## tetragonal Ti$_2$PtNi$_2$ in P4/mbm, (100) facet, film thickness 13.4 Å
vdW-DF3-opt2 results
remark: doubtful: it includes the strain energy of another functional's geometry
γ$_{surf}$: 2.58 J m⁻²

## monoclinic Ag$_3$In in C2/m, Ga at the In position (Ga$_\text{In}$), 1 of 8 replaced
hybrid DFT (HSE06) results
density of states within about 0.4 eV of the Fermi energy: 0.272 states/eV per atom